DFT results

| Compound | Space group | Theory | Crystal density [g cm⁻³] | Energy of cohesion [eV atom⁻¹] | DOS at the Fermi level [per eV per atom] |
|---|---|---|---|---|---|
| tetragonal YTiSi | P4/nmm | DFT (r2SCAN) | 4.41 | 5.23 | 0.405 |